DFT results

SrV4O10 in P-1 by r²SCAN+U, with HSE06's ε∞ → static dielectric constant κ 12
orthorhombic KO5TaTi in Pnma, #62 by r²SCANh → static dielectric constant κ 18
trigonal Ga2SSe in P-3m1, #164 by r²SCAN+rVV10 → static dielectric constant κ 8
tetragonal HgNa2S4Sn in I-4, #82 by HSEsol → static dielectric constant κ 9
Cd4ZnS5 in R3m by r²SCAN → static dielectric constant κ 9
monoclinic Cs4FeMo3O12 in Cc, #9 by r²SCAN+U, with HSE06's ε∞ → static dielectric constant κ 9
petedunnite (CaZnSi2O6) in C2/c by r²SCAN → static dielectric constant κ 9